| Compound | System | Theory | Remark | Result |
|---|---|---|---|---|
| threefold-coordinated Si atom with one dangling bond and three N neighbours, near the interface between Si3N4 and the polar faces of Al0.25Ga0.75N | 5.1 Å into amorphous Si3N4 from interface 2 (N face, (000-1), of Al0.25Ga0.75N) | HSE06 | one site in one model; this method missed its lab check | effective Hubbard correlation energy U of the defect at charge 0 1.33 eV |
| O2 interstitial in melt-quenched amorphous InGaZnO4 (quench rate: 270 K/ps) | site: beside a void, form at q = 0: triplet O2, metal bonds: none on either O | HISS | a learned potential made the glass; not checked against measurements, and a related check on crystals missed; one site in one model; includes a lasting rearrangement of the glass | effective correlation energy U_eff 0.38 eV |
| H interstitial at the interface of coherently strained Si0.5Ge0.5 on Si(001) | Si0.5Ge0.5 side of interface 1, 4.2 Å in, coordinated by 2 Si when charged +1 and by 1 Si when charged -1 | r2SCAN | one site in one model; the same calculation in HSE06 missed its lab check | effective Hubbard correlation energy U of the defect at charge 0 -0.25 eV |
| a-InGaZnO (In:Ga:Zn = 2:1:3) with one O atom replaced by N | in place of an O atom that was bonded to two Zn (1.98, 2.08 Å) and two In (2.17, 2.22 Å) | DD-PBE0 | a learned potential made the glass; not checked against measurements, and a related check on crystals missed; a single hole may be bound too weakly; one site in one model | effective correlation energy U_eff 0.23 eV |
| V_O near the a-Al2O3/β-Ga2O3(-201) interface | 0.8 Å into the β-Ga2O3 from interface 2, at a site bonded to 3 Ga | HISS | one site in one model; includes a wider rearrangement of the stack; the same calculation in HSE06 missed its lab check | effective Hubbard correlation energy U of the defect at charge +1 -0.97 eV |
| interstitial O in amorphous In2O3 | at a site where it rests at charge 0 as a peroxide ion, with O bonded to In at 2.20 Å, In at 2.49 Å, In at 2.58 Å, In at 2.65 Å, and O bonded to In at 2.21 Å, In at 2.27 Å, In at 2.31 Å | HSE06 (relaxed in HSE06) | a learned potential made the glass; not checked against measurements, and a related check on crystals missed; one site in one model | effective correlation energy U_eff -0.84 eV |
| interstitial H near the pseudomorphic Al0.25Ga0.75N/GaN(0001) interface | 2.7 Å into the GaN from interface 1, the Ga face, (0001), of GaN against Al0.25Ga0.75N, bonded to 1 Ga + 1 N at charge +1, bonded to 3 Ga at charge -1 | TASK | one site in one model; the same calculation in HSE06 missed its lab check | effective Hubbard correlation energy U of the defect at charge 0 -1.90 eV |
| C dangling bond back-bonded to three Si atoms near the interface of SiO2 on the polar (0001) and (000-1) faces of 4H-SiC | at a depth of 1.0 Å in 4H-SiC, measured from interface 2 between its C face (000-1) and SiO2 | TASK | one site in one model; the same calculation in HSE06 failed its lab check | effective Hubbard correlation energy U of the defect at charge 0 1.68 eV |